DFT results

- CuAl2 (copper dialuminide) (I4/mcm, tetragonal), Zn randomly substituted for Al, defect-to-lattice-site ratio 6.2:100, corresponding to 9% of the aluminum positions: DFT (PBEsol) shortest distance from Zn to the nearest Zn 2.74 Å, shortest distance from Zn to the nearest Cu 2.54 Å, shortest distance from Zn to the nearest Al 2.68 Å, shortest distance from Cu to the nearest Cu 2.38 Å, shortest distance from Cu to the nearest Al 2.53 Å, shortest distance from Al to the nearest Al 2.69 Å